When a 2-atom tin nucleus on the surface of monolayer MoS2 (lowest-lying isomer found, unreacted with the support) is calculated with PBEsol (remark: the same calculation in r2SCAN+rVV10 missed its lab check), the E_b/n relative to isolated adatoms (positive = attractive) is 0.93 eV and the E_detach (one atom to an isolated adatom) is 1.85 eV.
We ran r2SCAN+rVV10 on 4-atom antimony cluster on the (110) surface of tungsten (lowest-lying isomer found, unreacted with the support) (remark: this method missed its lab check; a much lower form may have been missed; a larger cell may hold a lower, longer shape) and found that its E_b/n relative to isolated adatoms (positive = attractive) is -0.20 eV, its E_detach (one atom to an isolated adatom) is -0.27 eV, its binding energy per atom relative to free atoms (positive = bound) is 4.74 eV and its splitting energy into 2-atom + 2-atom adsorbed clusters is -0.31 eV.
We ran r2SCAN+rVV10 on the Al_2 cluster on Ru(0001) with a 1/4 ML (2×2) O overlayer in hcp hollow sites (lowest-lying isomer found, unreacted with the support) (remark: this method missed its lab check; rests on an intact structure that is metastable against reacting with the surface; the slab's magnetism may be an artefact) and found that its E_b/n relative to isolated adatoms (positive = attractive) is -0.01 eV, its E_detach (one atom to an isolated adatom) is -0.01 eV, its formation energy per metal atom (reference: bulk metal) is -0.36 eV and its binding energy per atom relative to free atoms (positive = bound) is 4.10 eV.
We ran rev-vdW-DF2 on Au_3/Ge(100)-p(2×2), clean, asymmetric dimers (lowest-lying isomer found, unreacted with the support) (remark: the same calculation in r2SCAN+rVV10 missed its lab check; may include a change of the surface itself; an atom lies within the surface; rests on an intact structure that is metastable against reacting with the surface; a cluster reacted with the surface in this method) and found that its E_b/n relative to isolated adatoms (positive = attractive) is 0.25 eV, its E_detach (one atom to an isolated adatom) is 0.44 eV, its formation energy per metal atom (reference: bulk metal) is 0.38 eV and its binding energy per atom relative to free atoms (positive = bound) is 2.99 eV.
We ran r2SCAN+rVV10 on a 5-atom Au cluster on the bare ZrN(100) surface (lowest-lying isomer found, unreacted with the support) (remark: this method missed its lab check; a larger cell may hold a lower, longer shape) and found that its E_b/n relative to isolated adatoms (positive = attractive) is 0.07 eV, its formation energy per metal atom (reference: bulk metal) is 0.23 eV, its binding energy per atom relative to free atoms (positive = bound) is 3.59 eV and its splitting energy into 3-atom + 2-atom adsorbed clusters is 0.10 eV.
When 3-atom copper cluster on the (111) surface of silver (lowest-lying isomer found, unreacted with the support) is calculated with PBEsol (remark: the same calculation in r2SCAN+rVV10 missed its lab check), the E_b/n relative to isolated adatoms (positive = attractive) is 0.28 eV, the E_detach (one atom to an isolated adatom) is 0.57 eV, the formation energy per metal atom (reference: bulk metal) is 1.04 eV and the binding energy per atom relative to free atoms (positive = bound) is 3.04 eV.
When a 3-atom Ni cluster on bare AlN(10-10) (lowest form found, unreacted with the surface) is calculated with r2SCAN+rVV10 (remark: this method missed its lab check), the E_b/n relative to isolated adatoms (positive = attractive) is 0.70 eV, the E_detach (one atom to an isolated adatom) is 0.88 eV, the formation energy per metal atom (reference: bulk metal) is 1.31 eV and the binding energy per atom relative to free atoms (positive = bound) is 3.54 eV.
When 2-atom Au nanocluster on ML h-BN (lowest-lying isomer found, unreacted with the support) is calculated with r2SCAN+rVV10 (remark: this method missed its lab check), the E_b/n relative to isolated adatoms (positive = attractive) is 1.26 eV, the E_detach (one atom to an isolated adatom) is 2.52 eV, the formation energy per metal atom (reference: bulk metal) is 2.02 eV and the binding energy per atom relative to free atoms (positive = bound) is 1.80 eV.
When Al_4 on TiN(111) whose next N layer is fully replaced by O (lowest-lying isomer found, unreacted with the support) is calculated with RPBE (remark: the same calculation in r2SCAN+rVV10 missed its lab check; a larger cell may hold a lower, longer shape; an idealized termination), the E_b/n relative to isolated adatoms (positive = attractive) is -0.04 eV, the E_detach (one atom to an isolated adatom) is 0.29 eV, the formation energy per metal atom (reference: bulk metal) is 0.19 eV, the binding energy per atom relative to free atoms (positive = bound) is 2.97 eV and the splitting energy into 2-atom + 2-atom adsorbed clusters is 0.36 eV.
We ran RPBE on Ir_6 cluster adsorbed on Ir(111) (lowest-lying isomer found, unreacted with the support) (remark: the same calculation in r2SCAN+rVV10 missed its lab check) and found that its E_b/n relative to isolated adatoms (positive = attractive) is 0.87 eV, its E_detach (one atom to an isolated adatom) is 1.51 eV, its formation energy per metal atom (reference: bulk metal) is 0.94 eV, its binding energy per atom relative to free atoms (positive = bound) is 5.59 eV and its splitting energy into 3-atom + 3-atom adsorbed clusters is 1.76 eV.
We ran RPBE on a 2-atom Al cluster on Cu(111) (lowest form found, unreacted with the surface) (remark: the same calculation in r2SCAN+rVV10 missed its lab check) and found that its E_b/n relative to isolated adatoms (positive = attractive) is 0.16 eV, its E_detach (one atom to an isolated adatom) is 0.33 eV, its formation energy per metal atom (reference: bulk metal) is 0.36 eV and its binding energy per atom relative to free atoms (positive = bound) is 2.80 eV.
We ran PBEsol on 6-atom tantalum cluster on the (110) surface of molybdenum (lowest-lying isomer found, unreacted with the support) (remark: the same calculation in r2SCAN+rVV10 missed its lab check) and found that its E_b/n relative to isolated adatoms (positive = attractive) is 0.76 eV, its E_detach (one atom to an isolated adatom) is 1.20 eV, its formation energy per metal atom (reference: bulk metal) is 0.46 eV, its binding energy per atom relative to free atoms (positive = bound) is 8.47 eV, its splitting energy into 4-atom + 2-atom adsorbed clusters is 1.18 eV and its splitting energy into 3-atom + 3-atom adsorbed clusters is 1.44 eV.
When a 4-atom Au cluster on bare θ-TaN(0001), ending in Ta (lowest form found, unreacted with the surface) is calculated with r2SCAN+rVV10 (remark: this method missed its lab check; the program warned about an electronic state; the slab's magnetism may be an artefact), the E_b/n relative to isolated adatoms (positive = attractive) is -0.05 eV, the E_detach (one atom to an isolated adatom) is -0.08 eV, the formation energy per metal atom (reference: bulk metal) is -0.86 eV, the binding energy per atom relative to free atoms (positive = bound) is 4.68 eV and the splitting energy into 2-atom + 2-atom adsorbed clusters is -0.01 eV.
When a 2-atom molybdenum nucleus on the surface of monolayer MoSe2 (lowest-lying isomer found, unreacted with the support) is calculated with r2SCAN+rVV10 (remark: this method missed its lab check; rests on an intact structure that is metastable against reacting with the surface), the E_b/n relative to isolated adatoms (positive = attractive) is 0.99 eV, the E_detach (one atom to an isolated adatom) is 1.99 eV, the formation energy per metal atom (reference: bulk metal) is 4.03 eV and the binding energy per atom relative to free atoms (positive = bound) is 1.96 eV.
We ran rev-vdW-DF2 on Ru3 supported on H-capped Si(111), with a single H atom per top-layer Si atom (lowest-energy isomer located, incl. any surface reaction) (remark: the same calculation in r2SCAN+rVV10 missed its lab check; it reacts with the surface, and a lower structure may well be missing) and found that its E_b/n relative to isolated adatoms (positive = attractive) is 1.17 eV, its formation energy per metal atom (reference: bulk metal) is 1.41 eV and its binding energy per atom relative to free atoms (positive = bound) is 5.75 eV.
We ran PBEsol on Au_6 on graphene (lowest-lying isomer found, unreacted with the support) (remark: the same calculation in r2SCAN+rVV10 missed its lab check) and found that its E_b/n relative to isolated adatoms (positive = attractive) is 1.88 eV, its formation energy per metal atom (reference: bulk metal) is 1.45 eV, its binding energy per atom relative to free atoms (positive = bound) is 2.29 eV, its splitting energy into 4-atom + 2-atom adsorbed clusters is 2.17 eV and its splitting energy into 3-atom + 3-atom adsorbed clusters is 3.30 eV.
We ran r2SCAN+rVV10 on the α-Al2O3(0001)-supported In_4 cluster (bare support) (lowest-lying isomer found, unreacted with the support) (remark: this method missed its lab check; the flat form isn't level) and found that its E_b/n relative to isolated adatoms (positive = attractive) is 0.43 eV, its E_detach (one atom to an isolated adatom) is 0.90 eV, its binding energy per atom relative to free atoms (positive = bound) is 2.22 eV and its splitting energy into 2-atom + 2-atom adsorbed clusters is 0.56 eV.
When a 3-atom Cu cluster on α-cristobalite SiO2(101) with 4.9 single silanols per nm² (lowest form found, unreacted with the surface) is calculated with PBEsol (remark: the same calculation in r2SCAN+rVV10 missed its lab check; may include a change of the surface itself), the E_b/n relative to isolated adatoms (positive = attractive) is 1.25 eV, the E_detach (one atom to an isolated adatom) is 1.25 eV, the formation energy per metal atom (reference: bulk metal) is 2.22 eV and the binding energy per atom relative to free atoms (positive = bound) is 1.86 eV.
When 3-atom molybdenum cluster on the (111) surface of aluminum (lowest-lying isomer found, unreacted with the support) is calculated with r2SCAN+rVV10 (remark: this method missed its lab check; rests on an intact structure that is metastable against reacting with the surface), the E_b/n relative to isolated adatoms (positive = attractive) is 1.23 eV, the E_detach (one atom to an isolated adatom) is 1.95 eV, the formation energy per metal atom (reference: bulk metal) is 2.17 eV and the binding energy per atom relative to free atoms (positive = bound) is 3.82 eV.
We ran RPBE on 6-atom tin cluster on the (0001) surface of titanium (lowest-lying isomer found, unreacted with the support) (remark: the same calculation in r2SCAN+rVV10 missed its lab check; the slab's magnetism may be an artefact) and found that its E_b/n relative to isolated adatoms (positive = attractive) is 0.01 eV, its E_detach (one atom to an isolated adatom) is 0.01 eV, its binding energy per atom relative to free atoms (positive = bound) is 3.79 eV, its splitting energy into 4-atom + 2-atom adsorbed clusters is -0.09 eV and its splitting energy into 3-atom + 3-atom adsorbed clusters is -0.10 eV.
We ran RPBE on a 5-atom Au cluster on the bare TaC(100) surface (lowest-lying isomer found, unreacted with the support) (remark: the same calculation in r2SCAN+rVV10 missed its lab check; a larger cell may hold a lower, longer shape) and found that its E_b/n relative to isolated adatoms (positive = attractive) is 0.18 eV, its E_detach (one atom to an isolated adatom) is 0.29 eV, its formation energy per metal atom (reference: bulk metal) is 0.20 eV, its binding energy per atom relative to free atoms (positive = bound) is 2.26 eV and its splitting energy into 3-atom + 2-atom adsorbed clusters is 0.73 eV.
When a 2-atom molybdenum nucleus on the surface of monolayer WS2 (lowest-lying isomer found, unreacted with the support) is calculated with PBEsol (remark: the same calculation in r2SCAN+rVV10 missed its lab check), the E_b/n relative to isolated adatoms (positive = attractive) is 1.45 eV, the E_detach (one atom to an isolated adatom) is 2.90 eV, the formation energy per metal atom (reference: bulk metal) is 4.16 eV and the binding energy per atom relative to free atoms (positive = bound) is 2.96 eV.
We ran r2SCAN+rVV10 on a 2-atom Ir cluster on bare NiAl(110) (lowest form found, unreacted with the surface) (remark: this method missed its lab check) and found that its E_b/n relative to isolated adatoms (positive = attractive) is 0.22 eV, its E_detach (one atom to an isolated adatom) is 0.44 eV, its formation energy per metal atom (reference: bulk metal) is 1.66 eV and its binding energy per atom relative to free atoms (positive = bound) is 5.92 eV.
We ran RPBE on 4-atom gold cluster on the (111) surface of rhodium (lowest-lying isomer found, unreacted with the support) (remark: the same calculation in r2SCAN+rVV10 missed its lab check; a larger cell may hold a lower, longer shape) and found that its E_b/n relative to isolated adatoms (positive = attractive) is 0.07 eV, its E_detach (one atom to an isolated adatom) is 0.02 eV, its formation energy per metal atom (reference: bulk metal) is -0.06 eV, its binding energy per atom relative to free atoms (positive = bound) is 2.52 eV and its splitting energy into 2-atom + 2-atom adsorbed clusters is 0.15 eV.